First-principles data

Q: What does optB88-vdW on rev-vdW-DF2 geometries give for an ordered monolayer of the amine C12H27N (R-NH2 → RNH2*, R = dodecyl) on bare w-ZnO(10-10) (remark: not checked against measurements; a small difference, which magnifies errors)?
A: The incremental reaction energy per added molecule (2.98 → 3.98 nm⁻², negative if exothermic) is -2.3 eV and the incremental reaction energy per added molecule (3.98 → 4.47 nm⁻², negative if exothermic) is -2.1 eV.

Task: estimate the r2SCAN+rVV10 on rev-vdW-DF2 geometries result for an ordered monolayer of the thiol C11H24OS (R-SH → RS* + ½ H2, R = 11-hydroxyundecyl) on bare Ni(111) substrate (remark: not checked against measurements; a small difference, which magnifies errors).
Answer: incremental reaction energy per added molecule (3.85 → 4.81 nm⁻², negative if exothermic) -2.5 eV and incremental reaction energy per added molecule (4.81 → 5.50 nm⁻², negative if exothermic) -3.0 eV

Task: estimate the BEEF-vdW on rev-vdW-DF2 geometries result for an ordered monolayer of the carboxylic acid C13H23F3O2 (R-COOH → RCOO* + ½ H2, R = 12,12,12-trifluorododecyl) on pristine NiAl(110) (remark: not checked against measurements; a small difference, which magnifies errors).
Answer: incremental reaction energy per added molecule (2.89 → 3.46 nm⁻², negative if exothermic) -1.9 eV and incremental reaction energy per added molecule (3.46 → 4.33 nm⁻², negative if exothermic) -2.2 eV

Task: estimate the rev-vdW-DF2 result for an ordered monolayer of the carboxylic acid C3H6O2 (R-COOH → RCOO* + ½ H2, R = ethyl) on pristine RuAl(110) (remark: not checked against measurements; r2SCAN+rVV10's magnetism here may be an artefact; a small difference, which magnifies errors).
Answer: incremental reaction energy per added molecule (3.19 → 3.99 nm⁻², negative if exothermic) -1.4 eV and incremental reaction energy per added molecule (3.99 → 5.32 nm⁻², negative if exothermic) -1.7 eV

Task: estimate the rev-vdW-DF2 result for an ordered monolayer of the thiol C4H10S (R-SH → RS* + ½ H2, R = butyl) on bare Pd(111) (remark: not checked against measurements; r2SCAN+rVV10's magnetism here may be an artefact; a small difference, which magnifies errors).
Answer: incremental reaction energy per added molecule (3.81 → 4.36 nm⁻², negative if exothermic) -1.3 eV and incremental reaction energy per added molecule (4.36 → 5.09 nm⁻², negative if exothermic) -1.2 eV

Task: estimate the BEEF-vdW on rev-vdW-DF2 geometries result for an ordered monolayer of the carboxylic acid C5H10O2 (R-COOH → RCOO* + H*, R = butyl, H* on a surface anion) on bare α-Al2O3(0001) (remark: not checked against measurements; a small difference, which magnifies errors).
Answer: incremental reaction energy per added molecule (2.56 → 3.41 nm⁻², negative if exothermic) -3.1 eV and incremental reaction energy per added molecule (3.41 → 5.11 nm⁻², negative if exothermic) -1.6 eV

Q: What does BEEF-vdW on rev-vdW-DF2 geometries give for an ordered monolayer of the phosphonic acid C2H7O3P (R-PO(OH)2 → RPO3H* + H*, R = ethyl, H* on a surface anion) on bare AlN(10-10) (remark: not checked against measurements; a small difference, which magnifies errors; at one density or more, protons moved, so the layer isn't quite the equation's product)?
A: The incremental reaction energy per added molecule (2.59 → 3.24 nm⁻², negative if exothermic) is -6.8 eV.

Q: What does rev-vdW-DF2 give for an ordered monolayer of the sulfonic acid C18H38O3S (R-SO3H → RSO3* + H*, R = octadecyl, H* on a surface anion) on bare tetragonal SrTiO3(001), TiO2-ended (remark: not checked against measurements; a small difference, which magnifies errors)?
A: The incremental reaction energy per added molecule (2.20 → 3.30 nm⁻², negative if exothermic) is -4.6 eV and the incremental reaction energy per added molecule (3.30 → 4.95 nm⁻², negative if exothermic) is -2.2 eV.